First-principles data

We ran RPBE on rescaled rev-vdW-DF2 geometries on the Al(111) slab with a single Zn-for-Al substitution at 4.7 Å depth (remark: the same calculation in rev-vdW-DF2 missed its lab check on pure metals) and found that its substitutional formation energy E_form (Zn supplied by solid zinc, Al removed to solid aluminum) is 0.11 eV.
We ran rev-vdW-DF2 on the As_Co defect 4.3 Å beneath the Co/Si-terminated (100) surface of CoSi (remark: this method missed its lab check on pure metals; the clean slab may be magnetic) and found that its substitution energy ΔE_sub (As source: AsH3 gas minus 3/2 H2, Co sink: bulk ferromagnetic Co) is 3.60 eV.
We ran RPBE on rescaled rev-vdW-DF2 geometries on Pt substituting for one Al atom at a depth of 5.8 Å in Al-terminated RuAl(100) (remark: the same calculation in rev-vdW-DF2 missed its lab check on pure metals) and found that its substitutional formation energy E_form (Pt supplied by solid platinum, Al removed to solid aluminum) is 1.78 eV.
When Zn in place of one Si atom 2.7 Å below the Si-terminated hexagonal MoSi2(10-11) surface is calculated with BEEF-vdW on rescaled rev-vdW-DF2 geometries (remark: the same calculation in rev-vdW-DF2 missed its lab check on pure metals), the substitutional formation energy E_form (Zn supplied by solid zinc, Si removed to solid silicon) is 0.96 eV and the segregation energy E_seg with respect to the same type of site at a depth of 4.5 Å (negative if this site is favoured) is -0.03 eV.
When Ge_Si in NiSi(111) (Ni/Si-terminated, site depth 0.3 Å) (indexed with b < a < c) is calculated with BEEF-vdW on rescaled rev-vdW-DF2 geometries (remark: the same calculation in rev-vdW-DF2 missed its lab check on pure metals), the substitutional formation energy E_form (Ge supplied by solid germanium, Si removed to solid silicon) is -0.12 eV and the segregation energy E_seg with respect to the same type of site at a depth of 4.9 Å (negative if this site is favoured) is -0.60 eV.
When the H_Al defect 2.1 Å beneath the Al/Ni-terminated (110) surface of NiAl (H sits at the side of the vacancy, whose formation is included) is calculated with BEEF-vdW on rescaled rev-vdW-DF2 geometries (remark: the same calculation in rev-vdW-DF2 missed its lab check on pure metals), the substitution energy (H taken from gaseous ½ H2, Al returned to solid Al) is 2.70 eV and the segregation energy E_seg with respect to the same type of site at a depth of 4.2 Å (negative if this site is favoured) is -0.05 eV.
We ran BEEF-vdW on rescaled rev-vdW-DF2 geometries on I_Rh in RhAl(110) (Al/Rh-terminated, site depth 4.3 Å) (remark: the same calculation in rev-vdW-DF2 missed its lab check on pure metals) and found that its incorporation energy of I in place of Rh (I supplied by gaseous HI minus ½ H2, displaced atom going to crystalline Rh) is 7.05 eV.
We ran rev-vdW-DF2 on stepped Mo(321) with one Mo atom at a depth of 0.7 Å replaced by Cu (remark: this method missed its lab check on pure metals) and found that its substitutional formation energy E_form (Cu supplied by solid copper, Mo removed to solid molybdenum) is 0.23 eV and its segregation energy E_seg with respect to the same type of site at a depth of 4.0 Å (negative if this site is favoured) is -0.84 eV.
We ran RPBE on rescaled rev-vdW-DF2 geometries on the Ru(0001) slab with a single Pt-for-Ru substitution at 2.1 Å depth (remark: the same calculation in rev-vdW-DF2 missed its lab check on pure metals) and found that its substitutional formation energy E_form (Pt supplied by solid platinum, Ru removed to solid ruthenium) is 0.27 eV and its segregation energy E_seg with respect to the same type of site at a depth of 4.2 Å (negative if this site is favoured) is 0.33 eV.
When the W(110) slab with a single As-for-W substitution at 2.2 Å depth is calculated with rev-vdW-DF2 (remark: this method missed its lab check on pure metals), the energy change on replacing one tungsten atom with arsenic drawn from gaseous AsH3 less 3/2 H2, the removed atom going to solid tungsten is 1.01 eV and the segregation energy E_seg with respect to the same type of site at a depth of 4.4 Å (negative if this site is favoured) is 0.22 eV.
When Ru in place of one Si atom 0.4 Å below the Si-terminated TaSi2(10-12) surface is calculated with BEEF-vdW on rescaled rev-vdW-DF2 geometries (remark: the same calculation in rev-vdW-DF2 missed its lab check on pure metals), the substitutional formation energy E_form (Ru supplied by solid ruthenium, Si removed to solid silicon) is 1.23 eV and the segregation energy E_seg with respect to the same type of site at a depth of 4.2 Å (negative if this site is favoured) is -0.39 eV.
We ran r2SCAN+rVV10 on rescaled rev-vdW-DF2 geometries on the CoSi2(111) slab with one Ni atom substituted at the Co site 0.7 Å below its Si-terminated surface (remark: the same calculation in rev-vdW-DF2 missed its lab check on pure metals; the thin clean slab is slightly more stable with its upper planes slid) and found that its substitution energy (Ni taken from ferromagnetic solid Ni, Co returned to ferromagnetic solid Co) is -0.34 eV and its segregation energy E_seg with respect to the same type of site at a depth of 3.8 Å (negative if this site is favoured) is -0.13 eV.